First-principles data

[r2SCAN+U] RuScNi₂O₆ in R3: mass per unit volume = 5.70 g cm⁻³
[DFT-r2SCAN] MnYbSi in P4/nmm: computed bandgap = 0.00 eV
[an optimally tuned hybrid (PBE-based, with a spin-orbit correction)] Cs2PbHgF6 in Fm-3m: computed difference between the minimum direct gap and the fundamental gap with the optimally tuned hybrid functional = 0.89 eV
[r2SCAN+rVV10] normal spinel magnesium aluminate: mass per unit volume = 3.60 g cm⁻³, formation energy with respect to competing phases = -33 meV/atom, E_coh = 6.26 eV atom⁻¹; vs experiment: density = 3.58 g/cm³ (spinel), cohesive energy = 6.101 eV per atom